hybrid DFT (HSE06) predicts that silicon incorporated on the gallium sublattice complexed with the nitrogen self-interstitial (Si_Ga–N_i) in wurtzite GaN (P63mc) (charge +1, spin 1/2, about Cs symmetry, nucleus: Ga with 4 N at 1.90 to 1.92 Å, 1.9 Å from the atom with the most spin, mean of 2 alike) has a ⁶⁹Ga quadrupole coupling constant of 19.9 MHz, a ηQ of 0.10, a site spin magnetisation (Voronoi-cell integration) of -0.005 electrons, a s-projected spin magnetization within the atom's PAW sphere of -0.005 electrons, an atomic p spin population ρp (PAW sphere) of -0.011 electrons and an integrated d spin density inside the atomic PAW sphere of 0.006 electrons. hybrid DFT (HSE06) gives silver incorporated on the gallium sublattice (Ag_Ga) in beta-Ga2O3 (charge -1, spin 1/2, on the Ga site with 6 O at a mean 2.00 Å, about C1 symmetry, nucleus: Ga with 6 O at 1.95 to 2.10 Å, 3.14 Å from the atom with the most spin) a ⁶⁹Ga quadrupole coupling constant of 14.4 MHz, a ηQ of 0.38, a site spin magnetisation (Voronoi-cell integration) of -0.002 electrons, a s-projected spin magnetization within the atom's PAW sphere of -0.001 electrons and an atomic p spin population ρp (PAW sphere) of -0.001 electrons.